Co2AlSi2(11-20) (P-3m1) deposited on RbN3(001) (I4/mcm) by r2SCAN+rVV10 with HSE06 band edges (remark: this method failed a lab check: a barrier's change between two metals on one substrate) → n-type SBH 2.90 eV, p-type SBH 2.66 eV
Zr0.6Lu0.4O1.54N0.17/4H-SiC by r2SCAN with hybrid band edges (remark: a learned potential made the glass; this method failed a lab check: barrier for electrons) → conduction-band offset ΔE_c (Zr0.6Lu0.4O1.54N0.17 relative to 4H-SiC) 0.219 eV
TiTe on β-Ga2O3(001) by r2SCAN with HSE06 band edges (remark: this method failed its lab check) → n-type SBH -0.07 eV, p-type SBH 4.26 eV
Hf/AlGaAs2(001) metal-semiconductor junction by r2SCAN with HSE06 band edges (remark: this method failed a lab check: a barrier's change between two contacts on one III–V crystal; this method failed a lab check: a barrier's change between two nitrides or other such compounds on Si or Ge) → n-type SBH 0.65 eV, p-type SBH 1.09 eV
Rh2Si/Si(100) metal-semiconductor junction, with Au segregated at the interface by r2SCAN with HSE06 band edges (remark: this method failed its lab check) → n-type SBH 0.64 eV, p-type SBH 0.48 eV
Co/Si(100) metal-semiconductor junction by r2SCAN with HSE06 band edges → n-type SBH 0.50 eV, p-type SBH 0.62 eV; vs measured: Co on Si: Schottky barrier for electrons 0.64 eV (300 K, n-type)
TiN/Ge(110) metal-semiconductor junction by r2SCAN with HSE06 band edges (remark: this method failed its lab check) → n-type SBH 0.72 eV, p-type SBH -0.07 eV; vs measured: TiN on Ge: Schottky barrier for electrons 0.18 eV (n-type, sputtered, annealed at 350 C, 1 nm Ti-Ge-N interlayer), Schottky barrier for holes 0.5 eV (p-type, sputtered, annealed at 350 C, 1 nm Ti-Ge-N interlayer)
Cr(110)–Li-terminated LiAlO2(101) interface by r2SCAN+rVV10 with HSE06 band edges → n-type SBH 1.63 eV
TiCu2Al/β-Ga2O3(100) metal-semiconductor junction by r2SCAN with HSE06 band edges (remark: this method failed its lab check) → n-type SBH 0.08 eV, p-type SBH 4.10 eV
CoSi2 on InGaAs2(110) by r2SCAN with HSE06 band edges (remark: this method failed a lab check: a barrier's change between two contacts on one III–V crystal; this method failed a lab check: a barrier's change between two nitrides or other such compounds on Si or Ge) → n-type SBH -0.08 eV, p-type SBH 0.60 eV
ScPt3(111) (Pm-3m) deposited on Ba5Ta4O15(0001) (P-3m1) by r2SCAN+rVV10 with HSE06 band edges (remark: this method failed a lab check: a barrier's change between two metals on one substrate) → n-type SBH 0.30 eV, p-type SBH 4.05 eV
RhO2/3C-SiC(110) metal-semiconductor junction by r2SCAN with HSE06 band edges (remark: this method failed its lab check) → n-type SBH 0.87 eV, p-type SBH 1.35 eV
La3Sn7/BAs(001) metal-semiconductor junction by r2SCAN with HSE06 band edges (remark: this method failed its lab check) → n-type SBH 1.18 eV, p-type SBH 0.58 eV
Bi3Se4(0001) (R-3m) deposited on HfO2(111) (Fm-3m) by r2SCAN+rVV10 with HSE06 band edges (remark: this method failed a lab check: a barrier's change between two metals on one substrate) → n-type SBH 1.98 eV, p-type SBH 3.45 eV
VH2(110) (Fm-3m) deposited on Pb2OClF(001) (Cmme) by r2SCAN+rVV10 with HSE06 band edges (remark: this method failed a lab check: a barrier's change between two metals on one substrate) → n-type SBH 0.41 eV, p-type SBH 2.93 eV
Fm-3m Pt(100) on P4/n SrBr2(001) by r2SCAN+rVV10 with HSE06 band edges (remark: this method failed a lab check: a barrier's change between two metals on one substrate) → n-type SBH 3.07 eV, p-type SBH 2.44 eV